Simulation summary

| Compound | Space group | System | Theory | Remark | Result |
|---|---|---|---|---|---|
| ReWS4 | P-6m2 | - | PBE+D3(BJ) | - | near-Fermi-level density of states (DOS, window half-width ≈ 0.2 eV) 0.587 states/eV per atom |
| AuNi3Ag2Sn2 | Pmm2 | - | DFT-PBE | - | near-Fermi-level density of states (DOS, window half-width ≈ 0.2 eV) 0.553 states/eV per atom |
| RhNiCu | P3m1, trigonal | on the lattice of CoNiCu | DFT-PBE | - | near-Fermi-level density of states (DOS, window half-width ≈ 0.2 eV) 1.124 states/eV per atom; mean Fermi speed 3.057 10⁵ m/s; spin polarization near the Fermi level -21.34 %; largest local magnetic moment (spin contribution) 0.593 Bohr magnetons |
| NbSnS4 | - | sheet | DFT-PBE | - | near-Fermi-level density of states (DOS, window half-width ≈ 0.2 eV) 0.478 states/eV per atom |
| ZrTe | Fm-3m, cubic | - | DFT-PBEsol | - | near-Fermi-level density of states (DOS, window half-width ≈ 0.2 eV) 0.976 states/eV per atom; structural energy difference relative to the Pnma form 394.0 meV/atom |
| InSb2P3 | Imm2, orthorhombic | on the lattice of InAl2P3 | DFT-PBEsol | - | near-Fermi-level density of states (DOS, window half-width ≈ 0.2 eV) 0.363 states/eV per atom |
| TaNiAl2 | I4/mmm, tetragonal | - | DFT-PBE | - | near-Fermi-level density of states (DOS, window half-width ≈ 0.2 eV) 0.819 states/eV per atom; mean Fermi speed 2.676 10⁵ m/s |
| TiAl3 | Cmmm, orthorhombic | - | LAK | - | near-Fermi-level density of states (DOS, window half-width ≈ 0.2 eV) 0.486 states/eV per atom; mean Fermi speed 5.089 10⁵ m/s |
| Pb2ZnS2Te | I4mm, tetragonal | - | DFT-PBEsol | - | near-Fermi-level density of states (DOS, window half-width ≈ 0.2 eV) 0.202 states/eV per atom |
| VHf2S6 | - | two-dimensional crystal | DFT-PBEsol | - | near-Fermi-level density of states (DOS, window half-width ≈ 0.2 eV) 0.491 states/eV per atom; spin polarization near the Fermi level 97.92 %; largest local magnetic moment (spin contribution) 0.982 Bohr magnetons |
| fcc Ti | - | -3% biaxial strain in the (110) plane | DFT (LDA) | - | near-Fermi-level density of states (DOS, window half-width ≈ 0.2 eV) 1.693 states/eV per atom; mean Fermi speed 3.505 10⁵ m/s |
| PdTe2 | P-3m1, trigonal | +3.6% biaxial strain in the (0001) plane | DFT-PBE | - | near-Fermi-level density of states (DOS, window half-width ≈ 0.2 eV) 0.495 states/eV per atom; mean Fermi speed 6.005 10⁵ m/s; strain energy per atom 22.67 meV/atom; average in-plane stress (tensile positive) 3.754 GPa |
| MgHg2ZnO4 | Pmmm, orthorhombic | at 16 GPa | BLYP | - | near-Fermi-level density of states (DOS, window half-width ≈ 0.2 eV) 0.127 states/eV per atom |
| VSeTe | - | two-dimensional crystal, +3% uniaxial strain in its plane, at right angles to a shortest lattice vector, other dimensions held | DFT (LDA) | - | near-Fermi-level density of states (DOS, window half-width ≈ 0.2 eV) 0.835 states/eV per atom; spin polarization near the Fermi level -8.99 %; largest local magnetic moment (spin contribution) 0.504 Bohr magnetons |
| NbWV2Si4 | Pmm2 | - | DFT-PBEsol | - | near-Fermi-level density of states (DOS, window half-width ≈ 0.2 eV) 0.571 states/eV per atom |
| Ta4C5 | I4/m | +2% biaxial strain in the (001) plane | PW91 | - | near-Fermi-level density of states (DOS, window half-width ≈ 0.2 eV) 0.355 states/eV per atom |
| ZrMoP2 | Imm2, orthorhombic | +1% uniaxial strain along [001] | DFT-PBE | - | near-Fermi-level density of states (DOS, window half-width ≈ 0.2 eV) 0.293 states/eV per atom |
| CaAl2Ge2 | P-3m1, trigonal | - | revTPSS | - | near-Fermi-level density of states (DOS, window half-width ≈ 0.2 eV) 0.120 states/eV per atom |
| Pb2CGe | P3m1, trigonal | - | PBE+D3(BJ) | - | near-Fermi-level density of states (DOS, window half-width ≈ 0.2 eV) 0.307 states/eV per atom |
| hcp Zr | - | - | DFT-PBE | - | near-Fermi-level density of states (DOS, window half-width ≈ 0.2 eV) 1.027 states/eV per atom; mean Fermi speed 2.872 10⁵ m/s |
| ordered Ta0.25Nb0.75N | P-6m2, hexagonal | - | DFT-PBEsol | doubtful | near-Fermi-level density of states (DOS, window half-width ≈ 0.2 eV) 0.099 states/eV per atom |
| LiRuP | P-62m, hexagonal | - | DFT-PBEsol | - | near-Fermi-level density of states (DOS, window half-width ≈ 0.2 eV) 0.289 states/eV per atom; polycrystalline shear modulus in the Voigt-Reuss-Hill approximation 77.08 GPa; E_VRH 198.5 GPa; C11 327.0 GPa; C12 124.7 GPa; C13 122.2 GPa |
| B2 CoAl | - | - | RPBE | - | near-Fermi-level density of states (DOS, window half-width ≈ 0.2 eV) 0.426 states/eV per atom |
| LaLuTi2O6 | I-42m, tetragonal | - | DFT (LDA) | - | near-Fermi-level density of states (DOS, window half-width ≈ 0.2 eV) 0.580 states/eV per atom |
| MoPtSe4 | P2/m, monoclinic | - | rVV10 | - | near-Fermi-level density of states (DOS, window half-width ≈ 0.2 eV) 0.641 states/eV per atom |
| HfNbCN | P-6m2, hexagonal | - | DFT-r2SCAN | - | near-Fermi-level density of states (DOS, window half-width ≈ 0.2 eV) 0.376 states/eV per atom; mean Fermi speed 6.231 10⁵ m/s |
| HfMoSi | F-43m, cubic | - | r2SCAN+rVV10 | - | near-Fermi-level density of states (DOS, window half-width ≈ 0.2 eV) 0.804 states/eV per atom; mean Fermi speed 2.475 10⁵ m/s |
| HfNbO4 | P-4m2, tetragonal | on the lattice of HfTiO4 | DFT-PBE | - | near-Fermi-level density of states (DOS, window half-width ≈ 0.2 eV) 0.688 states/eV per atom |
| AgGaSn | I4mm, tetragonal | - | DFT-PBEsol | - | near-Fermi-level density of states (DOS, window half-width ≈ 0.2 eV) 0.418 states/eV per atom; mean Fermi speed 10.70 10⁵ m/s |
| PtNi2Si6 | I4/mmm, tetragonal | at 4.5 GPa | DFT-PBEsol | - | near-Fermi-level density of states (DOS, window half-width ≈ 0.2 eV) 0.282 states/eV per atom |
| MoWN2 | P-6m2 | - | DFT-r2SCAN | - | near-Fermi-level density of states (DOS, window half-width ≈ 0.2 eV) 0.517 states/eV per atom |
| hcp Cu | P63/mmc | - | optB88-vdW | - | near-Fermi-level density of states (DOS, window half-width ≈ 0.2 eV) 0.333 states/eV per atom; mean Fermi speed 10.06 10⁵ m/s |